Computed values

crystal & system & method & remark & ⁶⁷Zn NQCC (C_Q) [MHz] \\
\hline
InGaZnO4 in the amorphous phase & Zn atom (bonded to 4 O at 1.89 to 2.06 Å) (the higher in coupling of 2 such), quenched structure 4, no defects & r²SCAN with semicore states & such values missed their lab check; a learned potential made the glass & -18.1 \\